Q: What does r2SCAN with HSE06 band edges give for Ni3Pt on a HfSiO4 substrate (remark: a learned potential made the glass; doubtful)?
A: The ΦBp is 4.051 eV.